Calculated properties

## freestanding ZrO2 membrane with (010) faces and 6 cation layers, derived from the antipolar orthorhombic Pbca polymorph, Miller indices referred to a 10.1 × 5.3 × 5.1 Å cell, 5 H2O adsorbed per 51 Å² surface cell on each side
one-shot HSE06 on r²SCAN+rVV10 orbitals and geometries results
remark: not checked against measurements; some molecules are loosely bound and turn easily; sensitive to the arrangement of H; the k-mesh can miss a band edge
average bulk-based EA of the two surfaces: 1.81 eV

## a free-standing (100) film of 6 cation layers cut from polar orthorhombic (Pca21) Hf0.5Zr0.5O2, polar axis c, Hf and Zr in alternate planes, with 4 H2O taken up on each face per 26 Å² cell
HSE06 on r²SCAN+rVV10 geometries results
remark: not checked against measurements; some molecules are loosely bound and turn easily; sensitive to the arrangement of H; the k-mesh can miss a band edge
electron affinity from the bulk CBM at the positive polar surface: 0.66 eV
electron affinity χ of the negatively poled surface, referenced to the bulk conduction band minimum: 0.95 eV

## slab model of the orthorhombic Pca21 HfO2 (111) surface (free-standing, 4 cation layers), P ∥ c, OH⁻(ads) on the P+ face and H⁺(ads) on the P− face, 1 of each per 45 Å² cell
one-shot HSE06 on r²SCAN+rVV10 orbitals and geometries results
remark: not checked against measurements; sensitive to the arrangement of H; the k-mesh can miss a band edge
electron affinity from the bulk CBM at the positive polar surface: 1.54 eV
electron affinity χ of the negatively poled surface, referenced to the bulk conduction band minimum: 1.11 eV